Calculations on a C atom (in a molecule with no bond to the surface; bonded to 2 O and C) of intact adsorbed CF3COOH on am-SiO2 with a surface concentration of 4.1 Si-CH3 moieties per nm² (coverage 0.69 per nm²) with r²SCAN on r²SCAN+rVV10 geometries (remark: one small patch, and a learned potential made the glass; less sure, as electrons probably drifted into a level that the hole pulls down) yield a Bader charge on core-ionised C, counting the hole's positive charge of 0.59 e and a gain in QTAIM electron population of the adsorbate due to the core hole (exaggerates the charge transfer) of 0.10.